{"formula": "acac adsorbed on Al-terminated θ-CuAl2(001) precovered with 10.9 O per nm²", "case": "1.83 nm² cell, acac: acetylacetonate", "xc": "rev-vdW-DF2", "remark": "the surface itself rearranges; the layer rearranges into a higher form than its reference, and a lower one may exist; an adsorbed state may be short-lived; the layer has a lower arrangement that the search missed", "shortest bond from adsorbate O to surface Al [Å]": 1.84, "shortest bond from adsorbate C to surface Al [Å]": 2.04, "longest C-C bond length within the adsorbate [Å]": 1.55, "longest C-O bond length within the adsorbate [Å]": 1.51}
{"formula": "atomic O adsorbed on hydroxylated α-Al2O3(0001), with 5.1 terminal OH and 5.1 bridging OH per nm²", "case": "adsorbate surface density 0.73 × 10¹⁸ m⁻²", "xc": "r²SCAN+rVV10", "remark": "a bond of the surface opens", "shortest bond from adsorbate O to surface Al [Å]": 1.87, "shortest bond from adsorbate O to surface O [Å]": 1.49}
{"formula": "CO2 adsorbed on Al/Rh-terminated RhAl(110)", "xc": "rev-vdW-DF2", "shortest bond from adsorbate O to surface Al [Å]": 1.93, "shortest bond from adsorbate C to surface Rh [Å]": 2.04, "shortest bond from adsorbate C to surface Al [Å]": 2.47, "O-C bond length within the adsorbate [Å]": 1.30}
{"formula": "dmap adsorbed on Al/Ni-terminated NiAl(110)", "case": "dmap: 1-dimethylamino-2-propoxide", "xc": "rev-vdW-DF2", "shortest bond from adsorbate O to surface Al [Å]": 1.90, "shortest bond from adsorbate O to surface Ni [Å]": 2.20, "shortest bond from adsorbate N to surface Al [Å]": 2.28, "C-C bond length within the adsorbate [Å]": 1.52, "C-O bond length within the adsorbate [Å]": 1.45, "C-N bond length within the adsorbate [Å]": 1.48}
{"formula": "clean Al(111) surface with adsorbed methanol", "case": "adsorbed as the whole molecule, 0.91 per square nanometre", "xc": "RPBE", "shortest bond from adsorbate O to surface Al [Å]": 2.20}
{"formula": "O* on Al-terminated Al3Ta(110) (* = surface-bound atom)", "xc": "rev-vdW-DF2", "shortest bond from adsorbate O to surface Al [Å]": 1.79, "shortest bond from adsorbate O to surface Ta [Å]": 2.32}